compound  space group  case  method  remark  γ_surf [J m-2]
PtRhO4  Cmmm, #65  (010) slab, thickness t = 12.8 Å  GGA-PBE  doubtful: it includes the strain energy of another functional's geometry  0.83
Ni2SrAs2  I4/mmm, #139  (101) slab, thickness t = 3.8 Å  RPBE  doubtful: it includes the strain energy of another functional's geometry  0.69